Calculated properties

According to PBEsol, Ga$_2$AuMgBa (Imm2, orthorhombic) has a bulk modulus of 56 GPa.
At the HISS level, ZnLi$_2$GeTe$_4$ (I$\bar{4}$, tetragonal) shows a calculated smallest direct gap of 2.473 eV and a hole mass (harmonic mean over directions) of 0.364 m_e.
According to HSE06, Cs$_5$F$_4$Cl (C2/m, monoclinic) (+2.25% shear deformation between [100] and [010]) has a calculated band gap of 6.5 eV.
According to r²SCAN+SOC, AlRu$_4$Ti$_5$ (P4/mmm, tetragonal) has a formation energy of -0.7 eV/atom.
According to rVV10, Mo$_3$S$_2$Se$_2$Te$_2$ (P3m1, trigonal) has a lowest optical phonon at the zone centre (negative if imaginary) of 14.95 cm⁻¹.
At the HSE06 level, Zn$_5$CdSSe$_5$ (Cm, monoclinic) shows a calculated band gap of 2.4 eV.
At the HSE06 level, BiLa$_3$O$_3$ (C2/m, monoclinic) shows a mean electron effective mass of 0.72 m_e.
At the HSE06 level, AlB$_5$P$_5$As (Pm, monoclinic) (ε_[010] = +2%, uniaxial) shows a calculated smallest direct gap of 0.922 eV.
According to HSE06, Mg$_6$S$_2$Te$_3$Se (Cm, monoclinic) has a volume of 29 Å³/atom.
According to rVV10, SbAs5P6 (P31m) has a bulk modulus of 28 GPa.
According to r2SCAN, W$_2$TaN$_3$ (R32, rhombohedral) has a formation energy of -0.6 eV/atom.
According to r2SCAN, ecandrewsite (TiZnO$_3$) has a static dielectric constant of 24. Measurements on it find a static permittivity of 19 (microwave dielectric resonator).
At the PBEsol level, AlB$_2$P$_2$As (I$\bar{4}$m2, tetragonal) ((100)-plane biaxial strain: +1.5%) (remark: without LO-TO splitting) shows a highest zone-center phonon frequency of 679 cm-1.
According to PBEsol0, GaLi$_2$BTe$_4$ (I$\bar{4}$, tetragonal) has a calculated band gap of 2.9 eV.
According to vdW-DF2, delafossite CoPtO$_2$ (remark: without LO-TO splitting) has a highest zone-center phonon frequency of 638 cm-1. Experiment gives it a highest zone-centre phonon of 728 cm⁻¹ (delafossite, A1g, highest of Raman-active modes only, Raman scattering).
At the PBEsol level, MnLi5 (Cmmm) (remark: not the ground state) shows a bulk modulus of 19 GPa.
According to HSE06, MoKCs$_2$Cl$_6$ (Fm$\bar{3}$m, cubic) has a net magnetic moment of 0.3 μB/atom.
According to PBEsol, YAu2Ge2 (I4/mmm) (at 6 GPa) has a volume of 18 Å³/atom.
According to DD-PBE0, Zn$_5$BeS$_4$Se$_2$ (P3m1, trigonal) has a calculated band gap of 3.1 eV.
At the PBEsol level, NbTaCs$_2$O$_6$ (Imm2, orthorhombic) (remark: doubtful: it relaxed to a cell whose proportions differ from the given one's by over 8%) shows a volume of 17 Å³/atom.
At the PET-OMat-S (machine-learned potential) level, Al$_2$NbZr$_3$C$_2$ (P3m1, trigonal) shows a lowest optical phonon at the zone centre (negative if imaginary) of 68.59 cm⁻¹.
According to GW (G0W0 from r²SCAN), BaMnWO6 (P312) (+2% uniaxial strain along [11-20]) has a calculated band gap of 3.6 eV.
According to r2SCAN, ZnMg$_3$Ge$_4$O$_{12}$ (C2, monoclinic) has a volume of 11 Å³/atom.
At the r²SCAN0+SOC level, AuIn$_2$AlO$_6$ (P$\bar{1}$, triclinic) shows a calculated smallest direct gap of 4.747 eV.
At the PBEsol level, Ru$_6$Nb$_2$B (Fm$\bar{3}$m, cubic) shows a formation energy of -0.3 eV/atom.
According to MACE-MPA-0 (machine-learned potential), CsNaH2 (R3m) has an elastic constant C11 of 24.69 GPa, an elastic constant C12 of 15.07 GPa, an elastic constant C13 of 6.12 GPa, an elastic constant C33 of 37.08 GPa and an elastic constant C44 of 6.03 GPa.
At the HSEsol level, Sn$_8$CoMn$_3$ (P422, tetragonal) shows a net magnetic moment of 0.1 μB/atom.
At the HSE06 level, SnAu (Pnma, orthorhombic) shows a calculated band gap of 0.0 eV. Experimentally, SnAu (B8_1, P63/mmc) has a band gap of 0 eV (a metal, no gap).
At the r2SCAN level, K2AcLaSe4 (P2/m) shows a mean distance from the Se site to its 6 nearest neighbours of 3.234 Å.
At the PBEsol level, NbAlO$_4$ (Cmmm, orthorhombic) shows a bulk modulus of 222 GPa.
According to PBEsol, HfPdAgCd (F-43m) has an elastic constant C44 of 69.84 GPa, a Drude plasma energy (mean over directions) of 4.660 eV, a resistivity times mean free path, ρλ (mean over directions) of 11.83 10⁻¹⁶ Ω m² and a Poisson's ratio (Hill average) of 0.385.
According to r2SCAN, CrHfN (P4/nmm, tetragonal) (remark: doubtful) has a lowest optical phonon at the zone centre (negative if imaginary) of 103.3 cm⁻¹.